Within r2SCAN+rVV10 on rescaled r2SCAN geometries, one Br atom captured by the Rh monovacancy in RhAl (rhodium aluminide) (space group Pm3̄m) (Br neighbouring 8 Al and 6 Rh, vacancy creation included, Br from HBr precursor giving off H₂, Rh removed to its elemental phase) (remark: not checked against measurements) is found to have a solution energy without ZPE correction of 6.56 eV and an E_sol incl. r2SCAN ZPE of 6.55 eV.
One Kr atom in Al₂SiO₅ (amorphous) (most favorable site in one cell, center to nearest glass atom 2.55 Å before insertion, shortest contact after insertion 2.76 Å for Kr–O) was studied in PBE0-D3(BJ) on r2SCAN+rVV10 geometries (remark: not checked against measurements; a learned potential made the glass; bonds of the glass change; counted from a lower form of the glass), where its incorporation energy relative to the isolated gas species (negative if bound) equals 1.20 eV.
Within PBEsol on r2SCAN geometries, a substitutional silicon impurity at the tantalum site in Ta₄N₃ (space group I4/mmm) (vacancy-ordered rock-salt structure, lowest-energy inequivalent site) (remark: not checked against measurements) is found to have a heat of solution of silicon (references: bulk Si and bulk Ta) of 2.50 eV.
Y on Nb's site in NbSi2 (space group P6222) was studied in r2SCAN (remark: not checked against measurements), where its heat of solution of yttrium (references: bulk Y and bulk Nb) equals 1.90 eV.
Within r2SCAN, iodine at an interstitial site in TiSi (titanium monosilicide) (space group Pnma) (most stable configuration, I on the site of a displaced Si atom, 7 Ti and 4 Si neighboring I, host Si left off lattice positions, relative to I2 gas) (remark: not checked against measurements; the lowest interstitial has a host atom off its site, which may take a high barrier to reach; in the undisturbed crystal it would dissolve less, bind to vacancies much more strongly and perhaps move faster; the small cell strains the interstitial, raising its energy) is found to have a solution energy without ZPE correction of 8.28 eV and a heat of solution with zero-point correction of 8.30 eV.
Within PBEsol on r2SCAN geometries, indium at an interstitial site in Nb₂N (niobium subnitride) (space group P3̄1m) (remark: not checked against measurements; a lower, disordered structure isn't counted; it pushes an atom of N off its site) is found to have an E_sol(In) vs. bulk In of 8.64 eV.
One Cl atom captured by the Hf monovacancy in HfC (hafnium(IV) carbide) (space group Fm3̄m) (Cl in V_Hf (5 Hf, 5 C nearby), displaced host C, solution energy with vacancy formation, Cl from HCl, H₂ released, μ_Hf = elemental Hf) was studied in r2SCAN (remark: not checked against measurements), where its solution energy without ZPE correction equals 7.95 eV and its heat of solution with zero-point correction equals 7.96 eV.
Os on C's site in MoC (space group P-6m2) (rich limits set by the pure elements or spontaneous vacancies, ignoring other compounds) was studied in RPBE on r2SCAN geometries (remark: not checked against measurements), where its defect formation energy of dissolved Os, Mo-rich chemical potentials, bulk Os reference equals 6.80 eV and its defect formation energy of dissolved Os, C-rich chemical potentials, bulk Os reference equals 7.17 eV.
Within r2SCAN, an extra Rh atom in amorphous MgAl2O4 (charge -1, Fermi level at mid-gap, mean over cells' lowest sites) (remark: not checked against measurements; a learned potential made the glass) is found to have an incorporation energy with respect to bulk Rh of 4.05 eV and an insertion energy relative to an isolated Rh atom of -1.36 eV.
A substitutional nickel impurity at the carbon site in AlTa₂C (space group P6₃/mmc) was studied in r2SCAN (remark: not checked against measurements), where its solution energy of Ni relative to bulk Ni and diamond equals 4.51 eV.
Within optB86b-vdW on r2SCAN geometries, interstitial Fe in V2AlC (space group P63/mmc) (remark: not checked against measurements) is found to have an E_sol(Fe) vs. bulk Fe of 2.77 eV.
Within HSE06 on r2SCAN geometries, borosilicate glass with four B for every 15 Si, containing one interstitial Ir atom (q = +3, midgap Fermi level, mean over the most stable site in each supercell) (remark: not checked against measurements; the glass is a bond-switching model) is found to have an insertion energy relative to an isolated Ir atom of 4.43 eV.